When Pb2 S1 Se1 (No. 123) is calculated with DFT (LDA), the formation energy is -0.56 eV per atom.

When Rb1 S2 Sc1 (No. 194) is calculated with WC (remark: doubtful: it includes the strain energy of another functional's geometry), the formation energy is -1.97 eV per atom.